rhombohedral Ca$_{2}$PbNpO$_{6}$ [R3] by r2SCAN shifted to the HSE06 gap -> energy at which direct absorption first reaches 1 per micrometre 3.17 eV, theoretical offset of the absorption onset above the band gap 0.00 eV, energy at which direct absorption first reaches 10 per micrometre 3.37 eV, direct absorption coefficient at 589 nm 0.00 per μm, ideal solar cell efficiency η (thickness L = 0.5 μm, direct absorption) 3.0 %
BaCu(PO4)Cl [P212121] by r2SCAN shifted to the HSE06 gap -> energy at which direct absorption first reaches 1 per micrometre 3.53 eV, theoretical offset of the absorption onset above the band gap 0.04 eV, energy at which direct absorption first reaches 10 per micrometre 4.53 eV, direct absorption coefficient at 589 nm 0.00 per μm, ideal solar cell efficiency η (thickness L = 0.5 μm, direct absorption) 1.0 %
Rb3HSe2O8 [C2/c] by r2SCAN shifted to the HSE06 gap -> energy at which direct absorption first reaches 1 per micrometre 6.71 eV, theoretical offset of the absorption onset above the band gap 0.74 eV, energy at which direct absorption first reaches 10 per micrometre 7.15 eV, direct absorption coefficient at 589 nm 0.00 per μm, ideal solar cell efficiency η (thickness L = 0.5 μm, direct absorption) 0.0 %
Nb(PF6)F4 [P-1] by r2SCAN+rVV10 shifted to the HSE06 gap -> energy at which direct absorption first reaches 1 per micrometre 6.87 eV, theoretical offset of the absorption onset above the band gap 0.10 eV, energy at which direct absorption first reaches 10 per micrometre 7.85 eV, direct absorption coefficient at 589 nm 0.00 per μm, ideal solar cell efficiency η (thickness L = 0.5 μm, direct absorption) 0.0 %
triclinic C$_{6}$H$_{17}$NO$_{2}$P$_{2}$ [P$\bar{1}$] by r2SCAN+rVV10 shifted to the HSE06 gap -> energy at which direct absorption first reaches 1 per micrometre 6.39 eV, theoretical offset of the absorption onset above the band gap 0.21 eV, energy at which direct absorption first reaches 10 per micrometre 7.86 eV, direct absorption coefficient at 589 nm 0.00 per μm, ideal solar cell efficiency η (thickness L = 0.5 μm, direct absorption) 0.0 %
monoclinic C$_{12}$H$_{17}$ClFNO [P2$_{1}$] by r2SCAN+rVV10 shifted to the HSE06 gap -> energy at which direct absorption first reaches 1 per micrometre 5.21 eV, theoretical offset of the absorption onset above the band gap 0.01 eV, energy at which direct absorption first reaches 10 per micrometre 5.21 eV, direct absorption coefficient at 589 nm 0.00 per μm, ideal solar cell efficiency η (thickness L = 0.5 μm, direct absorption) 0.0 %
tetragonal Li$_{2}$CoI$_{4}$ [I$\bar{4}$2m] by r2SCAN+U+rVV10 shifted to the HSE06 gap -> energy at which direct absorption first reaches 1 per micrometre 3.51 eV, theoretical offset of the absorption onset above the band gap 0.12 eV, energy at which direct absorption first reaches 10 per micrometre 3.69 eV, direct absorption coefficient at 589 nm 0.00 per μm, ideal solar cell efficiency η (thickness L = 0.5 μm, direct absorption) 1.2 %
K2Np3TiO12 [R-3m] by r2SCAN shifted to the HSE06 gap -> energy at which direct absorption first reaches 1 per micrometre 4.03 eV, theoretical offset of the absorption onset above the band gap 0.66 eV, energy at which direct absorption first reaches 10 per micrometre 4.20 eV, direct absorption coefficient at 589 nm 0.00 per μm, ideal solar cell efficiency η (thickness L = 0.5 μm, direct absorption) 0.3 %
monoclinic LiSrFeF$_{6}$ [P2$_{1}$/c] by r2SCAN+U shifted to the HSE06 gap -> energy at which direct absorption first reaches 1 per micrometre 6.24 eV, theoretical offset of the absorption onset above the band gap 0.86 eV, energy at which direct absorption first reaches 10 per micrometre 6.30 eV, direct absorption coefficient at 589 nm 0.00 per μm, ideal solar cell efficiency η (thickness L = 0.5 μm, direct absorption) 0.0 %
orthorhombic RbKTeO$_{4}$ [Ama2] by r2SCAN shifted to the HSE06 gap -> energy at which direct absorption first reaches 1 per micrometre 5.18 eV, theoretical offset of the absorption onset above the band gap 0.48 eV, energy at which direct absorption first reaches 10 per micrometre 5.46 eV, direct absorption coefficient at 589 nm 0.00 per μm, ideal solar cell efficiency η (thickness L = 0.5 μm, direct absorption) 0.0 %
orthorhombic C$_{10}$H$_{10}$N$_{4}$ [P2$_{1}$2$_{1}$2] by r2SCAN+rVV10 shifted to the HSE06 gap -> energy at which direct absorption first reaches 1 per micrometre 4.13 eV, theoretical offset of the absorption onset above the band gap 0.27 eV, energy at which direct absorption first reaches 10 per micrometre 4.68 eV, direct absorption coefficient at 589 nm 0.00 per μm, ideal solar cell efficiency η (thickness L = 0.5 μm, direct absorption) 0.0 %
BaIn2As2O7 [R32] by r2SCAN shifted to the HSE06 gap -> energy at which direct absorption first reaches 1 per micrometre 4.52 eV, theoretical offset of the absorption onset above the band gap 0.17 eV, energy at which direct absorption first reaches 10 per micrometre 4.58 eV, direct absorption coefficient at 589 nm 0.00 per μm, ideal solar cell efficiency η (thickness L = 0.5 μm, direct absorption) 0.0 %